r²SCAN predicts that Cd on Re's site in Re in P63/mmc has a Cd Bader charge of 0.03 e, a magnetic moment on the Cd atom of 0 Bohr magnetons, a trace of the relaxation volume tensor of 2.8 Å³ and a closest Cd-Re contact of 2.78 angstrom.

HSE06 on r2SCAN+rVV10 geometries predicts that vacancy-compensated Mg-doped Hf₀.₂₅Zr₀.₇₅O₂ (monoclinic, P21/c) with 6.25% Mg on cation sites and 3.12% vacancies on O sites (zero stress, one Zr₂₃Hf₇Mg₂O₆₂ special quasirandom structure (SQS)) (remark: not checked against measurements) has a ΔE relative to the polar Pca2_1 phase of -65.1 meV per formula unit.